DFT results

Task: estimate the r²SCAN result for the 119Sn Mössbauer spectrum of Ag₃Sn₄ in #12.
Answer: average Mössbauer isomer shift (IS) referenced to CaSnO₃ or SnO₂ 2.57 mm/s

Q: What does r²SCAN give for Cr₅GeV₆ in #71?
A: The principal EFG component V_zz at the Ge site is 1.63 ×10²¹ V/m², the germanium electric field gradient (EFG) asymmetry parameter is 0.52, the Ge NQCC (absolute value) is 7.74 MHz and the highest Ge NQR frequency is 1.26 MHz.